DFT results

In the lab, CaMoO4 (I41/a) shows a density of 4.255 g/cm³ (single crystal, 298 K). scheelite-type calcium molybdenum oxide was studied in r2SCAN, where its calculated density equals 4.27 g/cm^3, its decomposition energy (negative if stable) equals -186 meV atom⁻¹ and its atomization energy per atom equals 5.93 eV per atom.
Within r2SCAN, Ti2WC3 [P63/mmc] is found to have a calculated density of 8.64 g/cm^3, a decomposition energy (negative if stable) of -12 meV atom⁻¹, an atomization energy per atom of 7.44 eV per atom and an electronic DOS g(E_F) of 0.04 per eV per atom.
IPoPt [P42/mmc] was studied in r2SCAN+rVV10, where its calculated density equals 9.53 g/cm^3, its decomposition energy (negative if stable) equals -16 meV atom⁻¹, its atomization energy per atom equals 3.62 eV per atom and its electronic DOS g(E_F) equals 0.29 per eV per atom.
Sn2Th [Cmcm] was studied in r2SCAN+rVV10, where its calculated density equals 9.22 g/cm^3, its decomposition energy (negative if stable) equals -47 meV atom⁻¹, its atomization energy per atom equals 5.05 eV per atom and its electronic DOS g(E_F) equals 0.34 per eV per atom.
Cs2F6LiTl [Fm-3m] was studied in PBEsol, where its calculated density equals 5.89 g/cm^3.
Ba2Bi3K3 [I4cm] was studied in r2SCAN+rVV10, where its calculated density equals 4.89 g/cm^3 and its atomization energy per atom equals 2.65 eV per atom.
Within r2SCAN, CoIrRh2S6 [R-3] is found to have a calculated density of 6.40 g/cm^3, a decomposition energy (negative if stable) of 85 meV atom⁻¹, an atomization energy per atom of 4.54 eV per atom and an electronic DOS g(E_F) of 0.38 per eV per atom.
Within r2SCAN, gadolinium nickelate [R-3c] is found to have a calculated density of 8.27 g/cm^3, a decomposition energy (negative if stable) of 25 meV atom⁻¹, an atomization energy per atom of 5.88 eV per atom and an electronic DOS g(E_F) of 0.11 per eV per atom.
Within r2SCAN+rVV10, Cs3InGe3Cl12 [R3m] is found to have a calculated density of 3.20 g/cm^3, a decomposition energy (negative if stable) of 39 meV atom⁻¹ and an atomization energy per atom of 3.27 eV per atom.
Within r2SCAN, Cd2Pr [P6/mmm] is found to have a calculated density of 7.81 g/cm^3, a decomposition energy (negative if stable) of -30 meV atom⁻¹ and an electronic DOS g(E_F) of 0.74 per eV per atom.
Within r2SCAN+rVV10, Cl5CsHg2 [I4/mcm] is found to have a calculated density of 4.60 g/cm^3, a decomposition energy (negative if stable) of 72 meV atom⁻¹ and an atomization energy per atom of 2.29 eV per atom.
In experiments on PdCl2 (phase not stated), the density is 4 g/cm³ (291 K). γ-PdCl2 [P21/c] was studied in rev-vdW-DF2, where its calculated density equals 4.43 g/cm^3.
Within r2SCAN, Ca2RhCuH6 [Fm-3m] is found to have a calculated density of 4.40 g/cm^3, an atomization energy per atom of 3.28 eV per atom and an electronic DOS g(E_F) of 0.194 per eV per atom.
Within r2SCAN, CuSScTe [P21/m] is found to have a calculated density of 4.71 g/cm^3, a decomposition energy (negative if stable) of 37 meV atom⁻¹ and an atomization energy per atom of 4.49 eV per atom.
BeCl4Mg [Cmcm] was studied in r2SCAN+rVV10, where its calculated density equals 2.37 g/cm^3, its decomposition energy (negative if stable) equals 49 meV atom⁻¹ and its atomization energy per atom equals 3.74 eV per atom.
In the lab, InF3 (R-3c) shows a density of 4.39 g/cm³ (hexagonal, 298 K) and a cohesive energy of 4.31 eV per atom (heats of formation). InF3 [R-3c] was studied in r2SCAN, where its calculated density equals 4.82 g/cm^3, its decomposition energy (negative if stable) equals -919 meV atom⁻¹ and its atomization energy per atom equals 4.06 eV per atom.